{"compound": "Ba3Ga3N5", "space_group": "C2/c", "system": "(001) surface, ending in half a plane of Ba over N", "method": "r2SCAN", "surface energy [J/m2]": 0.85}